Computed values

| crystal | symmetry | system | method | remark | result |
|---|---|---|---|---|---|
| amorphous InGaZnO4 | - | Zn atom (bonded to 4 O; 3.82 Å from the defect) at an O vacancy (charge +2; the missing O was bonded to 3 In and 1 Zn; nearest metals In at 2.2 Å, Zn at 2.3 Å, In at 2.4 Å, In at 2.6 Å and Ga at 3.1 Å) | LAK on r2SCAN geometries | such values missed their lab check; a learned potential made the glass | ⁶⁷Zn quadrupole coupling C_Q (eQV_zz/h) -20.0 MHz |
| NH3 adsorbed on Ru(10-11) | - | - | RPBE//rev-vdW-DF2 | the same calculation in rev-vdW-DF2 missed its lab check | adsorption energy ΔE_ads (exothermic negative) -0.73 eV |
| amorphous SiO2 surface with an OH density of 4.1 nm⁻² | - | reaction [C6H4N3]* + RuO4 → [C6H4N3]O2RuO2* at a full inhibitor layer of benzotriazole (bound by benzotriazole + OH* → C6H4N3* + H2O; 2.1 per nm²), less one molecule per cell,, supercell area 1.45 nm², p_gas = 10 Pa | transition-state theory on rev-vdW-DF2//r2SCAN+rVV10 | not checked against measurements; a higher saddle may lie on the way; an unconfirmed saddle; one patch of a glass that a learned potential made; the reference layer relaxed to a lower form; the slab has a lower form; with estimated vibrations | activation energy of the reaction from the adsorbed state, from the local Arrhenius slope at 250 °C 0.65 eV; log10 of the forward rate constant from the adsorbed state (s⁻¹) at 250 °C 5.8; log10 of the reverse rate constant in s⁻¹ at 250 °C 4.1; log10 of the site-normalized forward reaction rate in s⁻¹ at 250 °C, treating the reaction as irreversible -2.7 |
| gas-phase reaction TeCl(OtBu) → TeCl + OtBu | - | - | CCSD(T)//PBE0-D3(BJ) | not checked against measurements; spin-orbit coupling is treated only roughly | reaction enthalpy for bond cleavage at 298 K 233.7 kJ mol⁻¹ |
| amorphous oxide with a metal composition of In:Ga:Zn = 2:1:2 | - | In atom (bonded to 5 O; 2.65 Å from the defect) at an O vacancy holding two H (charge +2; as one H on metal and a hydroxyl; the missing O was bonded to 3 In and 1 Ga; nearest metals Ga at 1.8 Å, In at 2.3 Å, In at 2.5 Å, In at 2.5 Å and Ga at 3.6 Å) | LAK on r2SCAN geometries | such values missed their lab check, which had only other elements; a learned potential made the glass | C_Q (e²qQ/h) of ¹¹⁵In 297 MHz |
| Si0.5Ge0.5(100)-(2×1), with one H on each dimer atom, after adsorbing 4.9 HCl per nm² | - | reaction HCl(g) → HCl(surface, split or whole), periodic surface cell, 1.23 nm² in area | (RPA+rSE)@PBEsol//r2SCAN+rVV10 | r2SCAN+rVV10 missed its lab check on metals; a rebuilt layer, which a real surface needn't reach; one random arrangement of the alloy | mean energy of reaction for building up this coverage from zero -0.86 eV |
| beta-Si3N4 | P63/m | interstitial C, charge +3, spin 1/2, about Cs symmetry, nucleus: N with 1 C at 1.43 Å and 3 Si at 1.86 to 1.89 Å, 1.43 Å from the atom with the most spin, mean of 2 alike | HSE | - | site-projected net spin of p character (PAW sphere) 0.022 electrons |
| zinc-blende InP | F-43m | Cl migration by the interstitial mechanism, path: the lowest for long-range travel, charge +1 | GGA-PBEsol | - | Em 0.98 eV |
| one niobium atom incorporated on the aluminum sublattice of Al3Sc at 2.5 Å below the Al/Sc-terminated (111) face | - | - | RPBE on rescaled rev-vdW-DF2 geometries | the same calculation in rev-vdW-DF2 missed its lab check on pure metals | formation energy of substitutional Nb on the Al site (referenced to the elemental solids) 0.96 eV; energy of segregation from the corresponding site 4.9 Å deep to this site (negative if favorable) -0.12 eV |
| 3C-SiC:B (F-43m, 0.926% of Si sites, [B] = 4.5×10²⁰ cm⁻³) | - | neutral dopants in a periodic supercell, undoped r2SCAN lattice parameters | r²SCAN | not checked against measurements | spin-orbit-induced change in the band-filling energy Ev − EF of the undoped host at equivalent rigid-band hole doping 0.004 eV |
| tetragonal (P42/nmc) Hf0.5Zr0.5O2 with Ba on 3.12% of the cation sites and compensating vacancies on 1.56% of the O sites | - | clamped to the polar phase's (111) plane at -1% biaxial strain, in its own lowest orientation, one quasi-random Zr16Hf15BaO63 cell | LDA | not checked against measurements; the tetragonal cell is distorted, and is tetragonal only on average | ⟨ε∞⟩ 5.35 |
| TiO2:Al (rutile, 2 Al_Ti + 1 V_O in 8 f.u.) | - | lowest arrangement found, (110) film strained 50% of the way to the lattice of SnO2, space group P1 | GGA-PBEsol | not checked against measurements; its symmetry isn't settled | total-energy difference (strained minus stress-free cell) 91.9 meV per formula unit; mean biaxial stress (negative if compressive) 11.8 GPa; in-plane misfit strain from the basal lattice constant (tensile positive) 2.43 %; εin-plane imposed through lattice constant c (tensile strain positive) 4.48 % |
| Si(111):Cl with one Cl on every top-layer Si atom, plus 1.7 adsorbed Cl per nm² | - | periodic surface cell, 1.15 nm² in area | r2SCAN+rVV10 | a rebuilt layer, which a real surface needn't reach | mean Bader charge before the modification, lifted surface Si bonded to 1 Cl of the added atoms 0.06 e; ⟨q_Bader⟩ after modification, lifted surface Si bonded to 1 added Cl 0.90 e; average length of the intact Si–Si back bonds before surface modification, for a lifted surface Si that binds 1 added Cl 2.349 Å; ⟨d_Si–Si⟩ of intact back bonds on the modified surface (lifted surface Si bearing 1 added Cl) 2.408 Å |
| Y_1 on monolayer MoS2 | - | - | rev-vdW-DF2 | the same calculation in r2SCAN+rVV10 missed its lab check on metal adatoms | energy change on adsorbing an isolated atom on the surface (negative if bound) -2.476 eV |
| Mo(110), with half a layer of O in threefold hollows (2×1) | - | C atom (in C5MoO5; bonded to O and Mo; one of 3 alike) of reacted Mo(CO)6 (split into C5MoO5 (on Mo and O) and CO (on Mo)), coverage 0.89 per nm² | PBEsol ΔSCF on r2SCAN+rVV10 geometries | its lab check passed, but had no case like this; other products may be lower | EB(C 1s) (EF = 0, calibrated to one experimental line) 286.01 eV |
| WO2Br2/W(110) | - | - | rev-vdW-DF2 | this method missed its lab check on binding energies; a bond is so stretched that an adsorbate may be little more than its pieces | Gibbs free energy change on adsorption (harmonic) at 200 °C and 10 Pa -3.33 eV; Gibbs free energy change on adsorption (harmonic) at 300 °C and 10 Pa -3.04 eV; Gibbs free energy change on adsorption (harmonic) at 400 °C and 10 Pa -2.75 eV |